First-principles data

r2SCAN+rVV10 run on TiI₄ adsorption on Si(100)-2×1 with a single H on each atom of every dimer, associative (non-dissociative) adsorption at 0.85 nm⁻² finished: substrate deformation energy E_def,sub = 0.00 eV, deformation energy of the adsorbate = 0.00 eV, interaction energy (E_int) of the distorted fragments, adsorbate and surface = -0.45 eV, non-local dispersion part of the adsorption energy = -0.38 eV, adsorption ΔZPE = 0.01 eV, harmonic wavenumber of the highest-frequency adsorbate mode = 330 cm-1